Zn2GeS4 (space group I-42m) was studied in the Wannier-Mott model (on r²SCAN's masses and permittivity) (remark: by the Wannier-Mott model), where its binding energy of the lowest singlet exciton on G0W0's levels equals 0.0951 eV.